DFT results

| Compound | Case | Theory | Mean bond length from Sb to the ligand's phenolic O [angstrom] | d$_{avg}$(Sb–OH) [angstrom] | Number of solute–outer water hydrogen bonds with the solute as donor | Number of hydrogen bonds donated to the solute by outer-shell water molecules |
|---|---|---|---|---|---|---|
| aqueous [Sb(C6H4O2)(OH)4]⁻ | octahedral, singlet, ligand bound by 2 phenolic O; ligand, in any protonation state: catecholate | B3LYP-D4/C-PCM with 12 explicit outer waters | 2.067 | 2.000 | 4 | 7 |